At the HSE06@PBE level, the (11-20) face of ZnSiN2 (zinc silicon nitride) (space group R3m) (t_film = 9.1 Å) shows a computed minimum vertical band gap of 2.581 eV. At the DFT-PBEsol level, Sb4Se3Te3 (space group C2/m) shows a min. optical phonon freq. at Γ (imag. as negative) of 34.88 cm⁻¹.